First-principles data

## LaY$_5$Sb$_6$ (010) surface in C2/m, #12, t$_{film}$ = 19.6 Å
r2SCAN+rVV10 results
work function: 4.10 eV

## B2 AgCd (110) surface, t$_{film}$ = 7.0 Å
DFT (LDA) results
remark: doubtful: the cells may differ in a second way, such as a distortion that only some of them made, so their differences needn't come from the stated change
work function: 4.69 eV

## Zr$_2$Ni$_4$InGa (10$\bar{1}$0) surface in P$\bar{3}$m1, #164, t$_{film}$ = 7.2 Å
DFT-HSE06 results
work function: 3.78 eV

## Ta$_3$WSe$_8$ in Cm, #8, two-dimensional crystal, 2L
r2SCAN+D3(BJ) results
work function: 5.48 eV

## V$_4$N$_2$PAs (11$\bar{2}$0) surface in P$\bar{6}$m2, #187, t$_{film}$ = 7.5 Å
optB88-vdW results
work function: 4.84 eV

## Y4SiGeS2 in I-4m2, (100) surface, 11.3 Å film
optB88-vdW results
work function: 3.94 eV

## Zr$_2$PtGe, thin film exposing the (010) face, film thickness ~8 Å, plane indexed on the ordered lattice, Pd replacing the outermost Pt atoms
DFT-HSE06 results
work function: 3.63 eV

## Nb$_2$Ru (10$\bar{1}$0) surface in P$\bar{3}$m1, #164, t$_{film}$ = 11.7 Å
MS1 results
work function: 3.81 eV

## TiTa$_2$Mo$_3$ (110) surface in P4/mmm, #123, t$_{film}$ = 9.0 Å
v2-sregTM results
work function: 4.69 eV

## NiFe, thin film exposing the (110) face, around 9 Å thick, {100} surface in the parent cubic setting, substitutional Co on the outermost Fe sites
vdW-DF-cx results
work function: 4.47 eV

## rock-salt scandium monoselenide (110) surface in Fm$\bar{3}$m, #225, t$_{film}$ = 3.8 Å
r2SCAN+D3(BJ) results
work function: 3.13 eV

## Ti$_4$In, thin film exposing the (010) face, approximately 8 Å in thickness, {001}-oriented with respect to the parent tetragonal axes
DFT-PBEsol results
remark: doubtful: the cells may be in different spin or electronic states, so their differences needn't come from the stated change
work function: 3.85 eV

## Ba$_2$O (100) surface in P4/nmm, #129, t$_{film}$ = 5.1 Å
DFT-r2SCAN results
work function: 2.13 eV

## Mg$_7$Sn (100) surface in I4/mmm, #139, t$_{film}$ = 6.7 Å
DFT-PBEsol results
work function: 3.71 eV

## Ta2W2VC5 in I4/mmm, (110) surface, 6.5 Å film
DFT-HSE06 results
work function: 3.96 eV

## Rh$_2$Sn (001) surface in Pnma, #62, t$_{film}$ = 12.0 Å
DFT-r2SCAN results
work function: 4.54 eV

## VPdTe$_4$ in Cm, #8, two-dimensional crystal, 2L
optB86b-vdW results
remark: doubtful
work function: 4.80 eV

## CoPd$_2$ (100) surface in C2/m, #12, t$_{film}$ = 9.7 Å
DFT-r2SCAN results
work function: 4.57 eV

## NbAu4Ag in P4/mmm, (110) surface, 6.1 Å film
DFT-r2SCAN results
work function: 4.60 eV

## La$_3$Rh$_2$PtSn$_3$ (10$\bar{1}$0) surface in P$\bar{6}$2m, #189, t$_{film}$ = 19.4 Å
DFT-r2SCAN results
work function: 2.69 eV

## Ti$_2$SiAsTe$_2$, neutral Te vacancy defect (Vac$_\text{Te}$) in a sheet, 24-atom simulation cell
DFT-PBEsol results
remark: doubtful
work function: 4.56 eV

## GeSbTe3 in R3m, sheet, 3 layers
r2SCAN+rVV10 results
remark: doubtful
work function: 4.96 eV

## MgZrAg (101) surface in P4/nmm, #129, t$_{film}$ = 12.6 Å
DFT-r2SCAN results
work function: 3.42 eV

## Sc$_3$SiTe$_2$ (010) surface in C2/m, #12, t$_{film}$ = 6.0 Å
DFT-HSE06 results
work function: 3.72 eV

## CaLa2Ni4Ga2 in C2/m, (010) surface, 8.3 Å film
DFT-r2SCAN results
work function: 3.14 eV

## La$_3$Rh$_2$AgIn$_3$ (10$\bar{1}$0) surface in P$\bar{6}$2m, #189, t$_{film}$ = 13.1 Å
r2SCAN+rVV10 results
work function: 2.77 eV

## TiIn, thin film exposing the (001) face, approximately 10 Å in thickness, {10-10}-oriented in the parent hexagonal frame, gold in place of the outermost indium
DFT-HSE06 results
remark: doubtful: the run may have ended in a false, metastable or unconverged electronic or spin state
work function: 4.04 eV

## Ru$_4$FeAl$_5$ (110) surface in P4/mmm, #123, t$_{film}$ = 6.3 Å
DFT-HSE06 results
remark: doubtful
work function: 4.85 eV

## Ru$_2$Co$_3$, thin film exposing the (100) face, roughly 11 Å in thickness, corresponding to a {211} face of the cubic parent
DFT-PBEsol results
remark: doubtful
work function: 4.80 eV

## Y$_2$Hf$_2$N$_3$ (001) surface in C2/m, #12, t$_{film}$ = 10.9 Å
DFT-r2SCAN results
work function: 3.71 eV

## LaZrTe3 in C2/m, (001) surface, 9.4 Å film
DFT-HSE06 results
work function: 4.51 eV

## Sr$_2$Ni$_3$ (10$\bar{1}$0) surface in P$\bar{3}$m1, #164, t$_{film}$ = 14.0 Å
DFT-r2SCAN results
work function: 2.83 eV